formula & symmetry & case & method & remark & conduction-band effective mass [mₑ] \\
\hline
Cd1 K2 P2 Rb2 & R-3m, No. 166 & - & r2SCAN+D3(BJ) & - & 0.28 \\
germanium diiodide (GeI2) & R-3m, No. 166 & atomically thin sheet, 3-layer & r2SCAN+rVV10 & - & 0.23 \\
C2 Mn1 O6 & R-3, No. 148 & atomically thin sheet, 1 layer thick & rVV10 & - & 1.23 \\
Al4 Ga1 In1 N2 P4 & Cm, No. 8 & - & TPSS & - & 0.17 \\
Ag2 Al2 Cd1 Hg3 S8 & C2, No. 5 & - & DFT-HSE06 & - & 0.19 \\
Cu2La2O2SSe & P4mm & - & vdW-DF-cx & doubtful & 0.72 \\
Cd5SSeTe3 & Cm & - & DFT-PBEsol & - & 0.05 \\
In3GaSe3S & Pm & sheet, 1 layer & r2SCAN+D3(BJ) & - & 0.20 \\
K1 Na1 O6 Ta2 & P4/mmm, No. 123 & - & rSCAN & - & 0.42 \\
Ba1 Br4 Cd4 Sb4 Sr3 & Pm, No. 6 & - & DFT-PBEsol & doubtful: the gap is so narrow that the bands may be inverted & 0.08 \\
Na2 Se4 Si1 Zn1 & I-4, No. 82 & - & DFT-PBEsol & - & 0.21 \\
ordered Ga0.2Al0.8As & I-4m2, No. 119 & - & DFT-r2SCAN & doubtful & 0.33 \\